- orthorhombic SrCaAu [#62]: r²SCAN quadrupole coupling size (Ca) 0.839 MHz, highest NQR line (Ca) 0.165 MHz
- hexagonal MgPd3Au2 [#189]: r²SCAN quadrupole coupling size (Pd) 18.2 MHz, highest NQR line (Pd) 5.41 MHz